Computed values

Q: What does r2SCAN give for tetragonal SrAu₂Sn₂ in P4/nmm, #129?
A: The nearest neighbours (Au–Sn) is 2.68 Å and the nearest neighbours (Sr–Sn) is 3.57 Å.

Task: estimate the r2SCAN+rVV10 result for orthorhombic FrZnCmS₃ in Cmcm, #63.
Answer: net moment 0.00 μB per formula unit

Q: What does r2SCAN + SOC give for tetragonal V₂Ru₃Ga in P4/mmm, #123?
A: The magnetic anisotropy constant is 0.13 MJ/m³, the magnetic anisotropy energy is 0.032 meV per magnetic atom and the spin magnetisation is 0.11 T.

Task: estimate the r2SCAN result for hexagonal Sc₄SiN₂S in P-6m2, #187.
Answer: field gradient Vzz (Si) -9.28 ×10²¹ V/m², field gradient's asymmetry (Si) 0.00, field gradient Vzz (N) 0.16 ×10²¹ V/m², field gradient's asymmetry (N) 0.00, quadrupole coupling size (N) 0.081 MHz and highest NQR line (N) 0.061 MHz

Task: estimate the r2SCAN result for trigonal CsCu₃O₂ in P-3m1, #164.
Answer: electron effective mass 1.30 m_e

Q: What does r2SCAN give for monoclinic Cs₃NbH₈ in Cm, #8?
A: The electron mass (at 7° from [10−1]) is 1.4 m_e, the electron mass (along b) is 1.7 m_e and the electron mass (at 16° from [101]) is 1.9 m_e.

Q: What does r2SCAN give for monoclinic HfTi₃Si₄ in Pm, #6?
A: The elastic constant (C11) is 323 GPa, the elastic constant (C12) is 80.6 GPa, the elastic constant (C13) is 83.9 GPa, the elastic constant (C22) is 281 GPa, the elastic constant (C23) is 115 GPa and the elastic constant (C33) is 237 GPa.

Q: What does r2SCAN give for orthorhombic Ag₄Au₈Ga in Pmm2, #25?
A: The mean Bader charge (Ag) is 0.26 e, the mean Bader charge (Au) is -0.22 e and the mean Bader charge (Ga) is 0.72 e.

Task: estimate the r2SCAN result for ZnGa7Al4 in P-1.
Answer: width of hyperbolic range 0.00 eV and mean interband ε2 from 800 to 2500 nm 89

Task: estimate the r2SCAN result for AgV2O6 in P-1.
Answer: bulk modulus 98 GPa

Task: estimate the r2SCAN result for hexagonal Hf₆SnSb₂ in P-62m, #189.
Answer: volume 22.0 Å³/atom

Task: estimate the r2SCAN result for Cs2TlAlF6 in Fm-3m.
Answer: electrons per atom (filled shells, Al 3p) 0.5, band centre from the valence band top (filled shells, Al 3p) -3.68 eV, electrons per atom (filled shells, F 2p) 5.7 and band centre from the valence band top (filled shells, F 2p) -2.20 eV